Calculations on the point defect Ta_Hf (site 2 of 3) in Hf3InTi (space group #63) (3.33% Ta) with TM yield a DOS within ~0.4 eV of EF of 0.990 states/eV per atom.